Computed values

compound & space group & system & method & result & expt. \\
\hline
Cu₃Mg & R3m & - & r²SCAN & theoretical E_gap 0.0 eV & - \\
PbHf24Si7O64 & C2 & - & a learned potential, on a structure that the potential relaxed and DFT didn't & mean atomic volume of the structure optimised with a machine-learned potential and not with DFT 10.58 Å^3/atom; MLFF formation energy E_form of the MLFF-optimised structure without DFT re-optimisation -3.618 eV/atom; MLIP energy above competing phases (MLIP-relaxed structure, no DFT relaxation) 58 meV per atom & - \\
La23Zr & P63/mcm & (0001) surface & r²SCAN & surface energy σ 0.8 J/m^2 & - \\
Al₂BeO₈Si₂ & I4₁/acd & - & r²SCAN & ΔEf -3.1 eV/atom & - \\
O₂Sc & C2/m & - & r²SCAN & B0 191 GPa & - \\
Al₃B₂₀Hf₇ & P6/mmm & - & r²SCAN & ΔEf -0.7 eV/atom & - \\
OsSiTe & P21/c & (100) surface & r²SCAN & workfunction 5.2 eV & - \\
Ga₂MgS₄ & R-3m & - & the study of doping limits (r2SCAN+rVV10, against HSE06's band edges) & EF − EV at the p-type doping limit 0.68 eV; n-type doping limit below the conduction band minimum 0.30 eV; minimum of the electron and hole doping limits 0.30 eV & - \\
antifluorite Rb₂Te & Fm-3m & - & G₀W₀@r2SCAN & theoretical G₀W₀ quasiparticle band gap 3.71 eV & Rb2Te (phase not stated): band gap = 3.3 eV \\
NaTa3N4 & P-3m1 & (01-11) surface & r²SCAN & surface energy σ 1.4 J/m^2 & - \\
Nb₂O₅ & I4mm & - & r²SCAN & ΔEf -2.9 eV/atom & Nb2O5 (phase not stated): formation enthalpy = -1896.5 kJ/mol \\
GeNb₃S₆ & R-3c & - & r2SCAN+rVV10 & modulus of rigidity 52 GPa; Young's modulus 125 GPa & - \\
O₆SrTa₂ & Pbcn & - & HSE06 & ΔEf -3.1 eV/atom & - \\
ordered Sn₀.₁Ge₀.₂Si₀.₇ & I-4m2 & - & r²SCAN & B0 84 GPa & - \\
Mn8Ir9Au5Al4 & P4/mmm & - & r²SCAN & theoretical E_gap 0.0 eV & - \\
Mg3SbN & Pm-3m & - & HSE06 with spin-orbit coupling & minimum direct gap minus fundamental gap from HSE06 with spin-orbit coupling 0.12 eV; HSE06 band gap reduction due to spin-orbit coupling 0.17 eV & - \\